non-crystalline In–Ga–Zn oxide with [In]:[Ga]:[Zn] = 5:1:3, Ga atom (bonded to 4 O; 3.92 Å from the defect) at an O vacancy (charge +2; the missing O was bonded to 2 In and 1 Zn; nearest metals Zn at 2.0 Å, In at 2.4 Å, In at 2.5 Å, In at 3.4 Å and In at 3.5 Å) by LAK on r²SCAN geometries (remark: such values missed their lab check; a learned potential made the glass) => ⁷¹Ga quadrupole coupling C_Q (eQV_zz/h) 18.7 MHz
amorphous InGaZnO4 (cooled at 3 K/ps), Ga atom (bonded to 4 O; to 5 O without the defect; 2.44 Å from the defect) at an O vacancy (charge +2; the missing O was bonded to 1 In and 2 Ga; nearest metals Ga at 2.4 Å, Zn at 2.7 Å, Ga at 2.7 Å, In at 2.8 Å and Zn at 2.8 Å) by DFT (r2SCAN) (remark: such values missed their lab check; a learned potential made the glass; the sign means little, as η is near 1) => ⁷¹Ga quadrupole coupling C_Q (eQV_zz/h) -14.0 MHz, asymmetry parameter of the nuclear quadrupole interaction 0.94
amorphous In-Ga-Zn oxide (In:Ga:Zn = 2:1:1), Ga atom (bonded to 4 O at 1.80 to 1.93 Å) (the higher in coupling of 2 such), defect-free, quenched sample 6 by DFT (r2SCAN) (remark: such values missed their lab check; a learned potential made the glass) => ⁷¹Ga quadrupole coupling C_Q (eQV_zz/h) 25.0 MHz, asymmetry parameter of the nuclear quadrupole interaction 0.40
non-crystalline In–Ga–Zn oxide with [In]:[Ga]:[Zn] = 1:4:1, Ga atom (bonded to 4 O at 1.84 to 1.89 Å), defect-free quenched configuration #1 by DFT (r2SCAN) (remark: such values missed their lab check; a learned potential made the glass) => ⁷¹Ga quadrupole coupling C_Q (eQV_zz/h) -7.4 MHz, asymmetry parameter of the nuclear quadrupole interaction 0.38
glassy Ga₂O₃, Ga atom (bonded to 5 O; to 6 O without the defect; 2.65 Å from the defect) at interstitial H (charge -1; as a hydroxyl; nearest metals Ga at 2.4 Å, Ga at 2.5 Å, Ga at 2.5 Å, Ga at 2.6 Å and Ga at 2.7 Å) by LAK on r²SCAN geometries (remark: such values missed their lab check; a learned potential made the glass; metals trap two of the electrons, and in HSE06 such forms are almost never as stable as charge +1; includes a lasting rearrangement of the glass) => ⁷¹Ga quadrupole coupling C_Q (eQV_zz/h) 19.8 MHz
non-crystalline In–Ga–Zn oxide with [In]:[Ga]:[Zn] = 1:3:2, Ga atom (bonded to 5 O; to 4 O without the defect; 3.57 Å from the defect) at an O vacancy holding one H (charge -1; as H on metal; the missing O was bonded to 1 In, 1 Ga and 2 Zn; nearest metals Ga at 1.5 Å, Zn at 1.9 Å, Zn at 2.6 Å, In at 2.7 Å and Ga at 3.6 Å) by LAK on r²SCAN geometries (remark: such values missed their lab check; a learned potential made the glass; it may ionize in a larger cell; metals trap two of the electrons, and in HSE06 such forms are almost never as stable as charge +1) => ⁷¹Ga quadrupole coupling C_Q (eQV_zz/h) 12.4 MHz
amorphous Ga-Zn oxide (Ga:Zn = 1:2), Ga atom (bonded to 5 O; 3.85 Å from the defect) at an O vacancy holding two H (charge +2; as one H on metal and a hydroxyl; the missing O was bonded to 1 Ga and 3 Zn; nearest metals Ga at 1.9 Å, Zn at 1.9 Å, Zn at 2.1 Å, Zn at 2.8 Å and Zn at 3.3 Å) by HSE06 on r²SCAN geometries (remark: such values missed their lab check; a learned potential made the glass) => ⁷¹Ga quadrupole coupling C_Q (eQV_zz/h) -11.6 MHz
non-crystalline In–Ga–Zn oxide with [In]:[Ga]:[Zn] = 2:2:1, Ga atom (bonded to 4 O; 3.60 Å from the defect) at interstitial H (charge -1; as H on metal; nearest metals Ga at 1.6 Å, In at 1.9 Å, Ga at 2.7 Å, Zn at 3.1 Å and Ga at 3.2 Å) by LAK on r²SCAN geometries (remark: such values missed their lab check; a learned potential made the glass; usually not the lowest form at this charge) => ⁷¹Ga quadrupole coupling C_Q (eQV_zz/h) 14.3 MHz
amorphous gallium zinc oxide with an atomic Ga:Zn ratio of 5:1, Ga atom (bonded to 5 O; 3.15 Å from the defect) at interstitial H (charge +1; as a hydroxyl; nearest metals Zn at 2.4 Å, Ga at 2.6 Å, Ga at 2.6 Å, Zn at 2.8 Å and Zn at 2.8 Å) by HSE06 on r²SCAN geometries (remark: such values missed their lab check; a learned potential made the glass) => ⁷¹Ga quadrupole coupling C_Q (eQV_zz/h) -16.6 MHz
amorphous indium gallium oxide with an atomic In:Ga ratio of 1:1, Ga atom (bonded to 5 O; 3.93 Å from the defect) at interstitial H (charge -1; as a hydroxyl; nearest metals Ga at 2.4 Å, In at 2.6 Å, In at 2.7 Å, Ga at 2.8 Å and Ga at 2.9 Å) by LAK on r²SCAN geometries (remark: such values missed their lab check; a learned potential made the glass; the structure isn't a minimum in HSE06; metals trap two of the electrons, and in HSE06 such forms are almost never as stable as charge +1; includes a lasting rearrangement of the glass) => ⁷¹Ga quadrupole coupling C_Q (eQV_zz/h) -11.4 MHz
amorphous In-Ga oxide (In:Ga = 1:5), Ga atom (bonded to 4 O; 2.64 Å from the defect) at an O vacancy holding two H (charge +2; as one H on metal and a hydroxyl; the missing O was bonded to 3 Ga; nearest metals Ga at 2.0 Å, Ga at 2.2 Å, Ga at 2.6 Å, Ga at 3.2 Å and Ga at 3.4 Å) by DFT (r2SCAN) (remark: such values missed their lab check; a learned potential made the glass) => ⁷¹Ga quadrupole coupling C_Q (eQV_zz/h) 15.1 MHz, asymmetry parameter of the nuclear quadrupole interaction 0.65
amorphous indium gallium oxide with an atomic In:Ga ratio of 1:2, Ga atom (bonded to 5 O at 1.91 to 2.11 Å), defect-free quenched configuration #1 by LAK on r²SCAN geometries (remark: such values missed their lab check; a learned potential made the glass) => ⁷¹Ga quadrupole coupling C_Q (eQV_zz/h) 13.4 MHz
amorphous gallium zinc oxide with an atomic Ga:Zn ratio of 2:1, Ga atom (bonded to 4 O; 3.44 Å from the defect) at an O vacancy (charge 0; the missing O was bonded to 2 Ga and 2 Zn; nearest metals Ga at 1.4 Å, Ga at 1.6 Å, Zn at 2.1 Å, Zn at 2.6 Å and Ga at 3.4 Å) by LAK on r²SCAN geometries (remark: such values missed their lab check; a learned potential made the glass; the sign means little, as η is near 1) => ⁷¹Ga quadrupole coupling C_Q (eQV_zz/h) -8.6 MHz
amorphous In-Ga-Zn oxide (In:Ga:Zn = 1:1:4), Ga atom (bonded to 4 O at 1.82 to 1.90 Å), defect-free, quenched sample 1 by LAK on r²SCAN geometries (remark: such values missed their lab check; a learned potential made the glass) => ⁷¹Ga quadrupole coupling C_Q (eQV_zz/h) 7.4 MHz
non-crystalline In–Ga–Zn oxide with [In]:[Ga]:[Zn] = 4:1:1, Ga atom (bonded to 4 O; 3.68 Å from the defect) at interstitial H (charge -1; as a hydroxyl; nearest metals Zn at 2.5 Å, In at 2.8 Å, In at 2.8 Å, Ga at 3.0 Å and Ga at 3.1 Å) by HSE06 on r²SCAN geometries (remark: such values missed their lab check; a learned potential made the glass; it may ionize in a larger cell; metals trap two of the electrons, and in HSE06 such forms are almost never as stable as charge +1) => ⁷¹Ga quadrupole coupling C_Q (eQV_zz/h) 23.5 MHz
non-crystalline In–Ga–Zn oxide with [In]:[Ga]:[Zn] = 2:3:1, Ga atom (bonded to 4 O; 3.37 Å from the defect) at an O vacancy holding one H (charge -1; as H on metal; the missing O was bonded to 1 In and 2 Ga; nearest metals Ga at 2.0 Å, In at 2.1 Å, Ga at 2.2 Å, Ga at 2.6 Å and Ga at 3.4 Å) by LAK on r²SCAN geometries (remark: such values missed their lab check; a learned potential made the glass; it may ionize in a larger cell; metals trap two of the electrons, and in HSE06 such forms are almost never as stable as charge +1) => ⁷¹Ga quadrupole coupling C_Q (eQV_zz/h) -9.0 MHz
amorphous In-Ga oxide (In:Ga = 3:1), Ga atom (neighbours O at 1.81, 1.82, 1.85 and 1.91 Å; nearest metal In at 3.05 Å; 3.91 Å from the defect) at interstitial H (charge +1; as a hydroxyl; nearest metals In at 2.8 Å, Ga at 2.9 Å, In at 2.9 Å, In at 3.1 Å and In at 3.1 Å) by LAK on r²SCAN geometries (remark: such values missed their lab check; a learned potential made the glass; includes a lasting rearrangement of the glass) => ⁷¹Ga quadrupole coupling C_Q (eQV_zz/h) 20.4 MHz, asymmetry parameter of the nuclear quadrupole interaction 0.50